## L12 TiAl3 [Pm-3m]
DFT-LDA results
near-Fermi-level density of states (DOS, window half-width ≈ 0.2 eV): 0.578 states/eV per atom
Fermi velocity averaged over the Fermi surface: 5.253 10⁵ m/s

## Cs2NaInBr3Cl3 [Fmm2]
DFT-LDA results
cell volume per atom: 30 Å³ per atom

## ordered Cd0.4Hg0.6S0.2Te0.8 [Cm]
PET-MAD-S 1.6+D3(BJ) (machine-learned potential) results
cell volume per atom: 33 Å³ per atom

## MoRuRhSi [I4/mmm]
HSE results
K_0: 301 GPa